CaP6 (space group Pm-3m) was studied in MACE-MPA-0 (machine-learned potential), where its volume per atom equals 25 Å³/atom.